rVV10 run on Se2 Te2 Ti1 W1 (P6̄m2, No. 187), lattice fixed to that of NbWSe₂Te₂ (remark: without LO-TO splitting) finished: highest Γ-point phonon frequency = 270 1/cm
PBEsol run on Mo1 Ru1 Ta1 V1 (P4mm, No. 99) (remark: without LO-TO splitting) finished: highest Γ-point phonon frequency = 308 1/cm
B3LYP run on Co1 K1 O2 (P4/nmm, No. 129) (remark: not the ground state; without LO-TO splitting) finished: highest Γ-point phonon frequency = 783 1/cm
HSE06 run on CaCu2SiS4 (I-42m) (remark: without LO-TO splitting) finished: highest Γ-point phonon frequency = 523 1/cm
SevenNet-l3i5 (machine-learned potential) run on ScAsS3Se (P1) (remark: without LO-TO splitting) finished: highest Γ-point phonon frequency = 398 1/cm
MACE-MPA-0 (machine-learned potential) run on InGa3SbAs3 (Pm) (remark: without LO-TO splitting) finished: highest Γ-point phonon frequency = 234 1/cm
PET-MAD-S 1.6 (machine-learned potential) run on Ag1 Rh1 Ru4 (P6̄m2, No. 187) (remark: without LO-TO splitting) finished: highest Γ-point phonon frequency = 266 1/cm
PET-OMAD-S (machine-learned potential) run on Ni2Sn3 (P63/mmc) (remark: without LO-TO splitting) finished: highest Γ-point phonon frequency = 224 1/cm